Calculated properties

crystal  space group  functional  result
TiPdSi  F-43m  PET-OMat-S (machine-learned potential)  K0 152 GPa
ordered YBiSe1.5Te1.5  #8  PBE+D3(BJ)  harmonic mean of the directional hole effective masses 0.377 m0